formula  system  functional  remark  result
conversion of [Ce(C6H5O7)(H2O)6] to [Ce(C6H5O7)(OH)(H2O)4]⁻ in water by H⁺ dissociation coupled with H2O elimination  ligand, in any protonation state: citrate  PBE0-D3(BJ)/SMD//B3LYP-D4 with no outer waters and a literature proton hydration energy  the same calculation in ωB97M-V/SMD missed its lab check; the method's mean absolute error on like measurements is 4.1 log units  acid ionization constant (pK_a) at 25 °C 12.0
reaction [Sr(NO3)(H2O)8]⁺ ⇌ [Sr(NO3)(OH)(H2O)6] + H2O + H⁺ in aqueous solution  ligand, in any protonation state: nitrate  LC-ωPBE-D3(BJ)/SMD//B3LYP-D4 with no outer waters and a literature proton hydration energy  the same calculation in ωB97M-V/SMD missed its lab check; the method's mean absolute error on like measurements is 4.1 log units  acid ionization constant (pK_a) at 25 °C 19.1
dissociation of aqueous [Co(C3H4N2)2(H2O)4]²⁺ into [Co(C3H4N2)2(OH)(H2O)3]⁺ and H⁺  ligand, in any protonation state: pyrazole  PBE0-D3(BJ)/SMD//B3LYP-D4 with 12 explicit outer waters  the same calculation in ωB97M-V/SMD missed its lab check; the method's mean absolute error on like measurements is 2.2 log units  acid ionization constant (pK_a) at 25 °C 8.9
deprotonation of [Mg(C2O4)(H2O)4] to [Mg(C2O4)(OH)(H2O)3]⁻ and H⁺ in aqueous solution  ligand, in any protonation state: oxalate  PBE0-D3(BJ)/SMD//B3LYP-D4 with no outer waters and a literature proton hydration energy  the same calculation in ωB97M-V/SMD missed its lab check; the method's mean absolute error on like measurements is 4.1 log units  acid ionization constant (pK_a) at 25 °C 16.3
reaction [TeO(HO2)2(OH)3]⁻(aq) ⇌ [TeO2(HO2)2(OH)2]²⁻(aq) + H⁺(aq)  ligand, in any protonation state: peroxide  r²SCAN-D4/SMD//B3LYP-D4 with no outer waters and a literature proton hydration energy  the same calculation in ωB97M-V/SMD missed its lab check; the method's mean absolute error on like measurements is 4.0 log units  acid ionization constant (pK_a) at 25 °C 10.8
the aqueous equilibrium [Y(C2O4)(H2O)7]⁺ ⇌ [Y(C2O4)(OH)(H2O)5] + H2O + H⁺  ligand, in any protonation state: oxalate  ωB97M-V/SMD//B3LYP-D4 with no outer waters and a literature proton hydration energy  this method missed its lab check; the method's mean absolute error on like measurements is 4.1 log units  acid ionization constant (pK_a) at 25 °C 6.0; standard free energy of reaction (ΔG°_r, 25 °C) 34.3 kJ/mol
the aqueous equilibrium [Sn(C2O4)(OH)2(H2O)2] ⇌ [Sn(C2O4)(OH)3(H2O)]⁻ + H⁺  ligand, in any protonation state: oxalate  PBE0-D3(BJ)/SMD//B3LYP-D4 with no outer waters and a literature proton hydration energy  the same calculation in ωB97M-V/SMD missed its lab check; the method's mean absolute error on like measurements is 4.1 log units  acid ionization constant (pK_a) at 25 °C 0.7
reaction [TiO(C3H4O4)(H2O)4]²⁺ ⇌ [TiO(C3H3O4)(H2O)3]⁺ + H2O + H⁺ in aqueous solution  ligand, in any protonation state: malonate  r²SCAN-D4/SMD//B3LYP-D4 with no outer waters and a literature proton hydration energy  the same calculation in ωB97M-V/SMD missed its lab check; the method's mean absolute error on like measurements is 4.0 log units  acid ionization constant (pK_a) at 25 °C -8.1
reaction [LaF2(H2O)6]⁺ ⇌ [LaF2(OH)(H2O)4] + H2O + H⁺ in aqueous solution  -  PBE0-D3(BJ)/SMD//B3LYP-D4 with 12 explicit outer waters  the same calculation in ωB97M-V/SMD missed its lab check; the method's mean absolute error on like measurements is 2.2 log units  acid ionization constant (pK_a) at 25 °C 10.1
reaction [Au(SO4)(H2O)]⁻(aq) ⇌ [Au(SO4)(OH)]²⁻(aq) + H⁺(aq)  ligand, in any protonation state: sulfate  ωB97M-V/SMD//B3LYP-D4 with 12 explicit outer waters plus a DLPNO-CCSD(T) correction found without them  the same calculation in ωB97M-V/SMD missed its lab check; the method's mean absolute error on like measurements is 1.9 log units  acid ionization constant (pK_a) at 25 °C 10.0
conversion of [Sr(C6H6O7)(H2O)6] to [Sr(C6H5O7)(H2O)5]⁻ in water by H⁺ dissociation coupled with H2O elimination  ligand, in any protonation state: citrate  PBE0-D3(BJ)/SMD//B3LYP-D4 with no outer waters and a literature proton hydration energy  the same calculation in ωB97M-V/SMD missed its lab check; the method's mean absolute error on like measurements is 4.1 log units  acid ionization constant (pK_a) at 25 °C 6.6
deprotonation of [Zr(C2O4)2(H2O)4] to [Zr(C2O4)2(OH)(H2O)3]⁻ and H⁺ in aqueous solution  ligand, in any protonation state: oxalate  LC-ωPBE-D3(BJ)/SMD//B3LYP-D4 with no outer waters and a literature proton hydration energy  the same calculation in ωB97M-V/SMD missed its lab check; the method's mean absolute error on like measurements is 4.1 log units  acid ionization constant (pK_a) at 25 °C 2.5
reaction [Sc(C2H6O7P2)(H2O)5]⁺ ⇌ [Sc(C2H5O7P2)(H2O)4] + H2O + H⁺ in aqueous solution  ligand, in any protonation state: 1-hydroxyethane-1,1-diphosphonate  r²SCAN-D4/SMD//B3LYP-D4 with 12 explicit outer waters  the same calculation in ωB97M-V/SMD missed its lab check; the method's mean absolute error on like measurements is 2.6 log units  acid ionization constant (pK_a) at 25 °C 1.2
the aqueous equilibrium [In(C2H3N3)2(H2O)4]³⁺ ⇌ [In(C2H3N3)2(OH)(H2O)3]²⁺ + H⁺  ligand, in any protonation state: 1,2,4-triazole  ωB97M-V/SMD//B3LYP-D4 with 12 explicit outer waters  this method missed its lab check; the method's mean absolute error on like measurements is 1.6 log units  acid ionization constant (pK_a) at 25 °C 3.8; standard free energy of reaction (ΔG°_r, 25 °C) 21.7 kJ/mol
the aqueous equilibrium [Cu(C10H13N2O8)]⁻ ⇌ [Cu(C10H12N2O8)]²⁻ + H⁺  ligand, in any protonation state: ethylenediaminetetraacetate  ωB97M-V/C-PCM//B3LYP-D4 with no outer waters and a literature proton hydration energy  the same calculation in ωB97M-V/SMD missed its lab check  acid ionization constant (pK_a) at 25 °C 3.3
reaction [Ce(C2H7O7P2)(H2O)7]³⁺ ⇌ [Ce(C2H6O7P2)(H2O)7]²⁺ + H⁺ in aqueous solution  ligand, in any protonation state: 1-hydroxyethane-1,1-diphosphonate  r²SCAN-D4/SMD//B3LYP-D4 with no outer waters and a literature proton hydration energy  the same calculation in ωB97M-V/SMD missed its lab check; the method's mean absolute error on like measurements is 4.0 log units  acid ionization constant (pK_a) at 25 °C -7.9
the aqueous equilibrium [Pd(C5H7O2)(H2O)2]⁺ ⇌ [Pd(C5H7O2)(OH)(H2O)] + H⁺  ligand, in any protonation state: acetylacetonate  ωB97M-V/C-PCM//B3LYP-D4 with no outer waters and a literature proton hydration energy  the same calculation in ωB97M-V/SMD missed its lab check; a structure keeps a stray imaginary mode  acid ionization constant (pK_a) at 25 °C 2.2
reaction [La(C2H6O7P2)(H2O)6]⁺ ⇌ [La(C2H5O7P2)(H2O)5] + H2O + H⁺ in aqueous solution  ligand, in any protonation state: 1-hydroxyethane-1,1-diphosphonate  r²SCAN-D4/SMD//B3LYP-D4 with 12 explicit outer waters  the same calculation in ωB97M-V/SMD missed its lab check; the method's mean absolute error on like measurements is 2.6 log units  acid ionization constant (pK_a) at 25 °C 5.4
the aqueous equilibrium [Sn(C2H3O2)(H2O)3]⁺ ⇌ [Sn(C2H3O2)(OH)(H2O)2] + H⁺  ligand, in any protonation state: acetate  ωB97M-V/SMD//B3LYP-D4 with 12 explicit outer waters  this method missed its lab check; the method's mean absolute error on like measurements is 1.6 log units  acid ionization constant (pK_a) at 25 °C 3.5; standard free energy of reaction (ΔG°_r, 25 °C) 20.1 kJ/mol
deprotonation of [As(C2H3O2)(OH)2] to [AsO(C2H3O2)(OH)]⁻ and H⁺ in aqueous solution  ligand, in any protonation state: acetate  ωB97M-V/SMD//B3LYP-D4 with 12 explicit outer waters plus a DLPNO-CCSD(T) correction found without them  the same calculation in ωB97M-V/SMD missed its lab check; the method's mean absolute error on like measurements is 1.9 log units  acid ionization constant (pK_a) at 25 °C 7.9
the aqueous equilibrium [Cr(C6H6O7)(H2O)4]⁺ ⇌ [Cr(C6H5O7)(H2O)3] + H2O + H⁺  ligand, in any protonation state: citrate  PBE0-D3(BJ)/SMD//B3LYP-D4 with no outer waters and a literature proton hydration energy  the same calculation in ωB97M-V/SMD missed its lab check; the method's mean absolute error on like measurements is 4.1 log units  acid ionization constant (pK_a) at 25 °C -4.4
deprotonation of [Au(NO3)(H2O)] to [Au(NO3)(OH)]⁻ and H⁺ in aqueous solution  ligand, in any protonation state: nitrate  LC-ωPBE-D3(BJ)/SMD//B3LYP-D4 with no outer waters and a literature proton hydration energy  the same calculation in ωB97M-V/SMD missed its lab check; the method's mean absolute error on like measurements is 4.1 log units  acid ionization constant (pK_a) at 25 °C 5.6
formation of [TaO(C2H4NO2)(OH)4]²⁻ and H⁺ from [TaO(C2H4NO2)(OH)3]⁻ and H2O in water  ligand, in any protonation state: glycinate  ωB97M-V/SMD//B3LYP-D4 with 12 explicit outer waters  this method missed its lab check; the method's mean absolute error on like measurements is 1.6 log units  acid ionization constant (pK_a) at 25 °C 11.3; standard free energy of reaction (ΔG°_r, 25 °C) 64.3 kJ/mol
[Ru(CH3N5)2(OH)2(H2O)2]⁺(aq) = [Ru(CH2N5)(CH3N5)(OH)2(H2O)2](aq) + H⁺(aq)  ligand, in any protonation state: 5-aminotetrazolate  LC-ωPBE-D3(BJ)/SMD//B3LYP-D4 with no outer waters and a literature proton hydration energy  the same calculation in ωB97M-V/SMD missed its lab check; the method's mean absolute error on like measurements is 4.1 log units  acid ionization constant (pK_a) at 25 °C 7.5